Simulation summary

Compound & Symmetry & System & Functional & Result & lab value \\
\hline
Ca2CoC2N2 & Ibam & Ga substituting for Co, 1 in 4 & r2SCAN meta-GGA & lattice parameter a 7.265 angstrom; cell length b 9.767 angstrom; cell parameter along the c axis 5.076 angstrom; mean dopant-site bond length (CN = 4) 2.070 angstrom; ΔV_atom/V_atom 2.909 % & - \\
MoIr2Al & P4/mmm & Ru_Ir defect, 1/16 substitution & r2SCAN meta-GGA & lattice parameter a 2.840 angstrom; cell parameter along the c axis 6.982 angstrom; mean dopant-site bond length (CN = 12) 2.707 angstrom; ΔV_atom/V_atom -0.077 % & - \\
copper(I) gallium oxide & Pna21 & Al_Ga defect, doped with 12.5% aluminum & r2SCAN meta-GGA & lattice parameter a 5.333 angstrom; cell length b 6.477 angstrom; cell parameter along the c axis 5.406 angstrom; mean dopant-site bond length (CN = 4) 1.773 angstrom; ΔV_atom/V_atom -0.833 % & - \\
Zr3GaN2 & P63/mmc & As_N defect, 1/12 substitution & r2SCAN meta-GGA & lattice parameter a 3.287 angstrom; cell parameter along the c axis 19.48 angstrom; mean dopant-site bond length (CN = 6) 2.537 angstrom; ΔV_atom/V_atom 3.255 % & - \\
NbV2 & P63/mmc & Ti_V defect (6-fold site), 1/24 substitution & r2SCAN meta-GGA & lattice parameter a 5.083 angstrom; cell parameter along the c axis 8.122 angstrom; mean dopant-site bond length (CN = 6) 2.562 angstrom; ΔV_atom/V_atom 0.501 % & - \\
Hf4Ir3Cu & I4/mmm & Zr substituting for Hf, 25% Zr & r2SCAN meta-GGA & lattice parameter a 4.648 angstrom; cell parameter along the c axis 12.99 angstrom; mean dopant-site bond length (CN = 14) 3.034 angstrom; ΔV_atom/V_atom 0.710 % & - \\
Zr2RuPt3Si4 & P-4m2 & Ta substituting for Zr, 1 in 8 & r2SCAN meta-GGA & lattice parameter a 3.885 angstrom; cell parameter along the c axis 10.53 angstrom; mean dopant-site bond length (CN = 12) 2.958 angstrom; ΔV_atom/V_atom -0.540 % & - \\
TiNi2 & P63/mmc & Co_Ni defect (site 1 of 2), 1/24 substitution & r2SCAN meta-GGA & lattice parameter a 4.695 angstrom; cell parameter along the c axis 7.678 angstrom; mean dopant-site bond length (CN = 6) 2.351 angstrom; ΔV_atom/V_atom -0.098 % & - \\
strontium monouranate & R-3m & - & r2SCAN meta-GGA & lattice parameter a 3.921 angstrom; cell parameter along the c axis 18.55 angstrom; density ρ 7.858 g/cm³; average nearest-neighbour interatomic distance 2.178 angstrom; mean bond length at the Sr site for 8-fold coordination 2.545 angstrom & a = 3.99, c = 18.37 Å \\
Sc2GaAlN4 & I-4 & - & r2SCAN meta-GGA & lattice parameter a 4.691 angstrom; cell parameter along the c axis 9.150 angstrom & - \\
Y8Te & P-62m & Lu_Y defect (12-fold site), 1/24 substitution & r2SCAN meta-GGA & lattice parameter a 9.267 angstrom; cell parameter along the c axis 3.863 angstrom; mean dopant-site bond length (CN = 12) 3.582 angstrom; ΔV_atom/V_atom -0.488 % & - \\
Nb4O5 & P42/nmc & Sb_Nb defect, 1/16 substitution & r2SCAN meta-GGA & lattice parameter a 6.679 angstrom; cell parameter along the c axis 4.829 angstrom; mean dopant-site bond length (CN = 5) 2.185 angstrom; ΔV_atom/V_atom 0.905 % & - \\